DFT results

Task: estimate the DFT (PBEsol) result for the band of the Si-H stretch of SiH bonded to three Si (3 modes per cell) at the reacting site after the step Si-H* + MoO2Cl2 → Si-MoO2Cl* + HCl on Si(111), with one H on each top Si atom (1.2 nm² cell) (remark: the product may have lower forms).
Answer: mean internuclear distance r of the bonds taking part in the stretch 1.506 Å

Q: What does HSE06+rVV10 on r2SCAN+rVV10 geometries give for one Li adatom on free-standing graphene with a V2(H)4 divacancy, i.e. one H bonded to each of the 4 rim atoms (remark: not checked against measurements)?
A: The trans-sheet penetration energy barrier measured from the as-landed position is 0.73 eV.

Q: What does RPBE//rev-vdW-DF2 give for a (2 1 1)-oriented CuAl2 surface (I4/mcm, tetragonal) (outer planes as cut: Cu/Cu/Al/Al at depths of 0.0/1.2/1.4/1.7 Å, axes: 6.0 × 6.0 × 4.9 Å) (remark: not checked against measurements)?
A: The work function φ is 3.94 eV.

Task: estimate the DFT (r2SCAN) result for an O atom (bonded to 2 In and 1 Zn; 3.51 Å from the defect) at interstitial H (charge +1; as a hydroxyl; nearest metals Ga at 2.3 Å, Zn at 2.4 Å, Ga at 2.5 Å, Zn at 2.7 Å and Ga at 2.9 Å) in amorphous mixed oxide of indium, gallium and zinc in the atomic proportions 1:2:1 (remark: such values missed their lab check; a learned potential made the glass).
Answer: ¹⁷O quadrupole coupling constant (C_Q) 3.22 MHz and quadrupolar asymmetry parameter ηQ 0.53

Q: What does ωB97X-D3(BJ) give for TS(WOCl4 + SiH4 → WH(SiH3O)Cl4, gas-phase addition) (singlet reaction channel)?
A: The breaking silicon–hydrogen bond distance is 1.74 Å, the order of the breaking silicon-hydrogen bond from Mayer analysis is 0.38, the forming W–H bond length is 1.80 Å, the Mayer bond order of the developing tungsten–hydrogen bond is 0.51, the forming Si–O bond length is 1.95 Å and the Mayer bond order of the developing silicon–oxygen bond is 0.52.

Q: What does hybrid DFT (HSE06) give for the Zr–vacancy pair moving on the Al sublattice in AlN (path: the lowest for long-range travel, charge -2) (remark: not checked against measurements)?
A: The activation energy for migration is 3.04 eV.

Task: estimate the rev-vdW-DF2 result for SiF2I_ads → SiFI_ads + F_ads on silicon-terminated Mo3Si(110).
Answer: d(Si–F) at the transition state for the bond being cleaved 2.40 Å, absolute value of the transition-state imaginary frequency, frozen slab 93 1/cm, total net Bader charge of the adsorbed species in the TS geometry -0.82 e and zero-point vibrational energy correction to the forward reaction barrier -0.03 eV

Q: What does DFT (r2SCAN) give for an O atom (bonded to 3 In and 1 Ga; 2.66 Å from the defect) at interstitial H (charge -1; as a hydroxyl; nearest metals Ga at 2.4 Å, In at 2.7 Å, In at 2.9 Å, Zn at 2.9 Å and In at 3.1 Å) in amorphous mixed oxide of indium, gallium and zinc in the atomic proportions 2:1:1 (remark: not checked against measurements; a learned potential made the glass; the structure isn't a minimum in HSE06; it may ionize in a larger cell; metals trap two of the electrons, and in HSE06 such forms are almost never as stable as charge +1; includes a lasting rearrangement of the glass; without the cell's charged background, about 0.2 eV higher per unit of positive charge; with the core hole its sign may differ)?
A: The initial-state chemical shift of the O 1s binding energy from its mean in the defect-free film is -0.48 eV and the initial-state chemical shift of the O 1s XPS binding energy from the same atom's defect-free value is -0.17 eV.

Task: estimate the r2SCAN+rVV10 result for tetragonal (P42/nmc) ZrO2 doped with 6.25 at.% Ce (cation basis) (epitaxially strained to the (001) plane of the polar phase at -2% biaxial strain, in its own lowest-energy orientation, single Zr30Ce2O64 SQS) (remark: this method missed its lab check).
Answer: ⟨ε^S⟩, static relative permittivity 37.7, clamped out-of-plane static dielectric constant with the c axis lying in the film plane 49.2, lowest principal static dielectric constant at constant strain 19.7, intermediate principal static κ at fixed strain 44.1 and largest principal static relative permittivity ε^S 49.2

Q: What does DD-PBE0 give for an O vacancy in amorphous In-Ga-Zn oxide (In:Ga:Zn = 2:3:1) (mean over samples) (remark: a learned potential made the glass; not checked against measurements)?
A: The activation energy for long-range migration out of the deepest trap site, charge +2 is 1.58 eV.

Q: What does transition-state theory on HSE06-D3(BJ)//r2SCAN+rVV10 give for bis(cyclopentadienyl)dimethylhafnium adsorbed on a full inhibitor layer of acetylacetone (enol) (bound by Hacac + NH2* → C5H7O2* + NH3; 3.4 per nm²) on a-Si3N4 with 4.3 NH2/nm² and 4.3 NH/nm² (surface cell area 1.16 nm², p = 10 Pa) (remark: not checked against measurements; one patch of a glass that a learned potential made; the slab has a lower form; with estimated vibrations)?
A: The log₁₀ of the equilibrium fractional surface coverage of the undissociated molecule at 250 °C, reactions excluded is -7.4.

Task: estimate the r2SCAN+rVV10 result for the reaction Ru(tmm)(CO)3 → Ru(CO)3* + tmm* (Ru(tmm)(CO)3 = tricarbonyl(trimethylenemethane)ruthenium) on bare W(110) surface (supercell area of 1.13 nm²).
Answer: QTAIM charge of the reacting W atom at the transition state 0.41 e and QTAIM charge of the reacting Ru atom at the transition state 0.26 e

Task: estimate the harmonic transition-state theory on r2SCAN+rVV10//rev-vdW-DF2 result for the surface reaction between Al(CH3)3* and MoOF4* giving Al(CH3)3F* and MoOF3* on molybdenum (110) (remark: the same calculation in rev-vdW-DF2 missed its lab check on barriers; the barrier may be too low, as DFT didn't follow the whole path).
Answer: log10(kf/s⁻¹) at 200 °C, per site at unit coverages 9.6, log10(kf/s⁻¹) at 300 °C, per site at unit coverages 10.2, log10(kf/s⁻¹) at 400 °C, per site at unit coverages 10.7 and log10(k_rev/s⁻¹) at 300 °C, per site at unit coverages 6.5

Q: What does r2SCAN+rVV10 give for a substrate-free ZrO2 film with a thickness of 4 cation layers, cut parallel to the (010) plane of the polar Pca21 crystal (polar axis along c, 2 O per surface replaced by 2 F each, per 27 Å² cell) (remark: not checked against measurements; it may have no barrier to the lower form; only metastable)?
A: The cation interlayer distance d_1,2, counted from the higher-vacuum-level face is 2.365 Å, the cation interlayer distance d_2,3, counted from the higher-vacuum-level face is 2.681 Å and the cation interlayer distance d_3,4, counted from the higher-vacuum-level face is 2.555 Å.

Q: What does PBEsol + Landauer transport give for the fcc Ir(111) / 6.9 Cl atoms per nm² / fcc Ir(111) junction (listed from the bottom up, close-packed rows parallel, the two leads aligned) (remark: the same calculation in r2SCAN missed its lab check on sharp joins of pure metals; an idealized interface)?
A: The area-normalized resistance is 0.860 fΩ m², the average probability of electron reflection is 62.0 % and the G/A (Landauer) is 0.7204 ×10¹⁵ S/m².

Q: What does optB88-vdW//rev-vdW-DF2 give for the reaction cyclo[CCHCHCHCHCH]* → CHCHCHCHCHC* on Ru/Si-terminated CsCl-type RuSi(110) (remark: not checked against measurements)?
A: The surface reaction energy ΔE, each adsorbate in its own cell is 1.08 eV.

Q: What does ωB97X-D3(BJ) give for gaseous In(EtCp)Me⁺ (singlet, cation of: (ethylcyclopentadienyl)(methyl)indium)?
A: The zero point energy (ZPE) is 4.832 eV.

Task: estimate the scalar-relativistic r2SCAN result for a pair of neutral Ta and Os atoms in vacuum (lowest-lying state found, rV(r)/(Z_1Z_2) in atomic units) (remark: not checked against measurements; lacks spin-orbit coupling, which matters here).
Answer: screening function Φ(R = 1.1 Å) 0.00219, screening function Φ(R = 1.2 Å) 0.00140, screening function Φ(R = 1.3 Å) 0.000867, screening function Φ(R = 1.4 Å) 0.000503, screening function Φ(R = 1.5 Å) 0.000257 and screening function Φ(R = 1.6 Å) 9.24e-05

Q: What does r2SCAN+rVV10 give for the reaction O-H* + Mo(MeCp)(CO)2(NO) → O-Mo(CO)2(NO)* + MeCpH (Mo(MeCp)(CO)2(NO) = dicarbonyl(methylcyclopentadienyl)(nitrosyl)molybdenum) at a full inhibitor layer of acetic acid (bound by AcOH + OH* → C2H3O2* + H2O; 5.4 per nm²) on amorphous Al2O3 with 7.2 OH per nm² (1.11 nm² cell) (remark: not checked against measurements; one patch of a glass that a learned potential made; the reference layer relaxed to a lower form; the slab has a lower form)?
A: The ETS relative to the separated reactants is 2.31 eV, the activation energy Ea referenced to the adsorbed state is 3.01 eV, the transition-state energy difference between the inhibited and uninhibited surfaces (inhibited − uninhibited, each at its best site) is 2.12 eV, the reaction energy from the separated reactants to the adsorbed products is 1.75 eV and the energy of the separated products relative to the separated reactants is 2.19 eV.

Q: What does HSE06+D3(BJ)//r2SCAN+rVV10 give for the Cu2 cluster on a (101)-oriented α-cristobalite SiO2 substrate with NH2 at an areal density of 4.9 nm⁻² (no reaction with the surface) (remark: the same calculation in r2SCAN+rVV10 missed its lab check; may include a change of the surface itself; the surface is metastable, as it has a lower form)?
A: The energy of the heaped or upright form less the flat-lying form is 0.07 eV.

Task: estimate the HSE06 on r2SCAN+rVV10 geometries result for Zr-doped wurtzite GaN with Zr on 12.5% of cation sites and charge-compensating vacancies on 4.17% of cation sites (no applied stress, one SQS realization with cell contents Ga40Zr6N48) (remark: this method missed its lab check).
Answer: theoretical electronic band gap (counting any defect levels) 2.85 eV

Task: estimate the DFT (PBEsol) result for rutile TiO2 with 1 Al for Ti and 1 interstitial H in 8 formula units (lowest arrangement found, (110) film at +2% biaxial strain, space group P1) (remark: not checked against measurements).
Answer: theoretical electronic band gap 2.21 eV

Task: estimate the rev-vdW-DF2 result for an ordered monolayer of the alkyne C6H10 (R-C≡CH → RCC* + ½ H2, R = butyl) on clean TiN(100) surface (surface density 3.74 molecules per nm², 1 in each cell) (remark: this kind of calculation missed its lab check; such tilts were far too large).
Answer: inclination of the molecular tails to the surface normal 124 deg

Q: What does PBE0-D3(BJ)//ωB97X-D3(BJ) give for the formation of the MoH2⁺/H⁻ ion pair (cation rearranged) in electron collisions with free MoH3 molecules (remark: not checked against measurements)?
A: The thermochemical threshold at 0 K is 8.86 eV.